First-principles data

We ran DFT-PBEsol on Co1 Cu3 (Cmcm, no. 63) and found that its mean density of states in a window of roughly ±0.4 eV centred on E$_{F}$ is 0.735 states/eV per atom, its spin polarization near E$_{F}$ is -55.94 % and its highest spin moment of any atom is 1.548 μ_B.
We ran DFT-PBEsol on Zr$_{\mathrm{Ta}}$ in C2 Ta1 V1 (R-3m, no. 166) (site fraction 1/7) and found that its mean density of states in a window of roughly ±0.4 eV centred on E$_{F}$ is 0.417 states/eV per atom.
We ran DFT (LDA) on Zn$_{\mathrm{Al}}$ (site 2 of 3) in D023 zirconium trialuminide (doped with 3.33% zinc) and found that its mean density of states in a window of roughly ±0.4 eV centred on E$_{F}$ is 0.280 states/eV per atom.
We ran DFT-PBEsol on Mo$_{\mathrm{Pd}}$ in Co2 Pd1 Si6 (P-3m1, no. 164) (site fraction 1/4) and found that its mean density of states in a window of roughly ±0.4 eV centred on E$_{F}$ is 0.295 states/eV per atom.
When C2 Si1 Ta3 (P6$_{3}$/mmc, no. 194) is calculated with rSCAN, the mean density of states in a window of roughly ±0.4 eV centred on E$_{F}$ is 0.437 states/eV per atom.
When H$_{\mathrm{i}}^{0}$ in Au1 Th1 (Cmcm, no. 63) (+1.5% biaxial strain in the (001) plane, 24-atom supercell) is calculated with DFT-r2SCAN, the mean density of states in a window of roughly ±0.4 eV centred on E$_{F}$ is 0.889 states/eV per atom.
We ran DFT-PBEsol on rocksalt hafnium monocarbide (Fm-3m, no. 225) and found that its mean density of states in a window of roughly ±0.4 eV centred on E$_{F}$ is 0.136 states/eV per atom.
We ran DFT-PBE on S$_{\mathrm{Cl}}$ in Cl1 H1 O1 Ti1 (Pmm2, no. 25) (doped with 12.5% sulfur) and found that its mean density of states in a window of roughly ±0.4 eV centred on E$_{F}$ is 0.390 states/eV per atom, its spin polarization near E$_{F}$ is 23.87 %, its total spin moment m$_{s}$ of the cell is 10.61 μ_B and its highest spin moment of any atom is 1.129 μ_B.
When ThRu3B2 (P6/mmm) is calculated with DFT-PBEsol, the mean density of states in a window of roughly ±0.4 eV centred on E$_{F}$ is 0.679 states/eV per atom, the shear modulus (VRH average) is 108.9 GPa, the Hill Young's modulus E$_{H}$ is 285.3 GPa, the elastic stiffness coefficient c$_{11}$ is 418.2 GPa, the elastic stiffness coefficient c$_{12}$ is 181.9 GPa and the elastic stiffness coefficient c$_{13}$ is 162.1 GPa.
We ran DFT-PBE on V$_{\mathrm{Ni}}^{0}$ (site 3 of 3) in Ni3 Pt1 Si4 (Pm, no. 6) (periodic cell with 32 atoms) and found that its mean density of states in a window of roughly ±0.4 eV centred on E$_{F}$ is 0.309 states/eV per atom.
We ran DFT-r2SCAN on Ga substituting for Si (next to 1 Si) in Ba5Si3 (P4/ncc) (1 in 12) and found that its mean density of states in a window of roughly ±0.4 eV centred on E$_{F}$ is 0.551 states/eV per atom.
When v$_{\mathrm{Ta}}^{0}$ in C3 Nb1 Ta1 V1 (P-1, no. 2) (periodic cell with 24 atoms) is calculated with DFT-PBEsol, the mean density of states in a window of roughly ±0.4 eV centred on E$_{F}$ is 0.355 states/eV per atom.